Computed values

| Formula | Symmetry | Case | Theory | Calculated bandgap [eV] |
|---|---|---|---|---|
| Pt3Se4S2 | R3 | -1% biaxial strain in the (0001) plane | DFT (PBE) | 0.00 |